First-principles data

With r2SCAN+D3(BJ), we obtain for BNH5Br (Cmc2_1) a volume of 10.6 A^3/atom.
With HSEsol, we obtain for CaGa2Te4 (P-42m) a theoretical bandgap energy of 1.16 eV.
With CHGNet 0.3.0 (machine-learned potential), we obtain for LaAu6Si2 (P4/mmm) (-1.6% biaxial strain in the (001) plane) a volume of 19.2 A^3/atom.
Calculations on LuCr2AlO6 (R3) (on the lattice of ScCr2AlO6) with DFT-PBEsol yield a magnetic moment of 0.60 μB per atom.